compound & case & functional & remark & harmonic wavenumber (intensity-weighted mean) [cm-1] & harmonic wavenumber with D in place of H [cm-1] \\
\hline
amorphous SiO2 with 4.1 OH per nm² & band of the N-C stretch of CH2 bonded to C and N (mixed with the C-C stretch of CH3 bonded to C; 2 modes per cell) at the reacting site after the step O-H* + Hf(NEtMe)4 → O-Hf(NEtMe)3* + HNEtMe, 1.5 nm² cell & r2SCAN+rVV10 & such values missed their lab check in r2SCAN+rVV10; one small patch, and a learned potential made the glass; the product may have lower forms & 884 & 737 \\